Simulation summary

[transition-state theory on optB88-vdW//r²SCAN+rVV10 (no better than guessing on published processes)] pair of bare Cu(111) and, as its reference, amorphous HfO2 with 6.7 OH/nm², initial uptake of HfCl4 after the inhibitor iodoethane (100 Pa; a full layer wherever it stays), under 10 Pa of precursor (remark: r2SCAN+rVV10 missed its lab check on sticking probabilities; first steps on ideal surfaces, not a film's selectivity; one patch of a glass that a learned potential made; the limits are for a further step that takes 1 s or no time; this approach missed its lab check on selectivity; uptake on HfO2 may be too high): lower limit of log10 r_uptake(Cu(111)) − log10 r_uptake(HfO2) at 150 °C = -8.1, lower limit of log10 r_uptake(Cu(111)) − log10 r_uptake(HfO2) at 250 °C = -9.5, log10(uptake rate on Cu(111) / uptake rate on HfO2) at 150 °C, upper limit = 0.0, log10(uptake rate on Cu(111) / uptake rate on HfO2) at 250 °C, upper limit = 0.1